DFT results

At the r2SCAN level, CuFe4Ni3 [Cmmm] shows an energy of mixing from Ni3Cu5 and Ni3Fe5 in the Cmmm structure of -26.77 meV/atom, a Poisson's ratio (Hill average) of 0.304, a longitudinal speed of sound in a polycrystal of 6.004 km/s, a transverse speed of sound in a polycrystal of 3.188 km/s and an elastic Debye temperature of 472.8 K.